- TiNb3C2N2 [I4/mmm]: rev-vdW-DF2 electronic DOS in a window of about ±0.2 eV centered on the Fermi energy 0.410 states/eV per atom
- Cu5Al3 [Cmmm]: DFT-r2SCAN calculated energy gap 0.00 eV